the gas-phase reaction Ge(SiH3)Cl3 → Ge(SiH3)Cl2 + Cl was studied in ωB97M-V//PBE0-D3(BJ), where its DH_298 (bond dissociation enthalpy) equals 376.3 kJ/mol, its Gibbs free energy of reaction at 298 K and 1 bar equals 332 kJ/mol, its Gibbs free energy of reaction at 500 K and 1 bar equals 301 kJ/mol and its Gibbs free energy of reaction at 700 K and 1 bar equals 270 kJ/mol.
Within r2SCAN-D4//ωB97X-D3(BJ), the gas-phase dissociative electron attachment e⁻ + Pt(MeCp)Me → Pt(MeCp) + CH3⁻ (remark: not checked against measurements; a ground state's spin is unsure) is found to have a thermodynamic energy threshold E_thr at 0 K of 2.77 eV.
Within CCSD(T)//ωB97X-D3(BJ), the gas-phase EI fragmentation pathway AsHI + e⁻ → AsI + H⁺ + 2e⁻ (remark: not checked against measurements) is found to have a thermodynamic energy threshold E_thr at 0 K of 16.32 eV.
Within PBEsol (partly with r2SCAN force constants) + T-matrix and Boltzmann transport, Er on C's site in 4H-SiC (4H polytype, quasi-cubic (k) C site, charge +2, 1 unpaired electron, Er relaxed off the site, no free-carrier scattering, 1e20 defects/cm³) (remark: the same calculation in r2SCAN missed its lab check on dopants that give free carriers; the defect's scattering is probably a little low; leaves out scattering by the defect's spin or reorientation; from a small supercell, whose images affect the defect strongly) is found to have an average defect scattering rate of 2 THz phonons from the force-constant difference alone of 0.82 ns⁻¹, an average defect scattering rate of 3 THz phonons from the force-constant difference alone of 6.1 ns⁻¹, an average defect scattering rate of 4 THz phonons from the force-constant difference alone of 120 ns⁻¹, an average defect scattering rate of 6 THz phonons from the force-constant difference alone of 120 ns⁻¹, an average defect scattering rate of 8 THz phonons from the force-constant difference alone of 220 ns⁻¹ and an average defect scattering rate of 12 THz phonons from the force-constant difference alone of 240 ns⁻¹.
Within binary-encounter-Bethe (BEB) theory on Hartree-Fock orbitals with an ωB97M-V threshold, gaseous AsOCl3 (name: trichlorooxoarsenic) (remark: not checked against measurements) is found to have a total ionisation cross section σ_ion for 12 eV electrons of 0.104 Å², a total ionisation cross section σ_ion for 15 eV electrons of 0.924 Å², a total ionisation cross section σ_ion for 20 eV electrons of 3.77 Å², a total ionisation cross section σ_ion for 30 eV electrons of 8.03 Å², a total ionisation cross section σ_ion for 50 eV electrons of 11.8 Å² and a total ionisation cross section σ_ion for 70 eV electrons of 12.7 Å².
the gas-phase ion-pair formation e⁻ + Fe(dmbd) → Fe⁻ + dmbd⁺ + e⁻ (dmbd: 2,3-dimethylbutadiene) was studied in B2GP-PLYP-D3(BJ)//ωB97X-D3(BJ) (remark: not checked against measurements), where its thermodynamic energy threshold E_thr at 0 K equals 8.95 eV.
Within r2SCAN meta-GGA, an In atom (with a share of the trapped electrons; neighbours O at 2.17 and 2.26 Å; nearest metal Zn at 3.33 Å; 3.12 Å from the defect) at interstitial H (charge -1; as a hydroxyl; nearest metals Ga at 2.5 Å, Zn at 2.7 Å, In at 2.8 Å, In at 3.1 Å and In at 3.1 Å) in low-density a-InGaZnO4 model with ρ = 4.75 g·cm⁻³ (remark: not checked against measurements; a learned potential made the glass; metals trap two of the electrons, and in HSE06 such forms are almost never as stable as charge +1; includes a lasting rearrangement of the glass; without the cell's charged background, about 0.2 eV higher per unit of positive charge; with the core hole its sign may differ) is found to have an initial-state In 1s core-level binding energy shift relative to the In average in the defect-free film of -0.18 eV and an In 1s BE shift (initial state only, same atom, defective minus pristine) of 0.08 eV.
Within DFT (PBEsol), the 180° domain wall on (10-10) in wurtzite BN (the zigzag inversion boundary IDB*, at +2% biaxial strain across the polar axis) (remark: not checked against measurements) is found to have a domain wall formation energy (DWE) of 751 mJ/m², an activation energy per unit area for moving the entire domain wall one step of 1532.6 mJ/m² and a ΔP across the domain wall of 413.5 μC cm⁻².